Computed values

DFT-PBEsol run on Cs2ScAgCl6 (P4/mmm) finished: volume = 28 Å³ per atom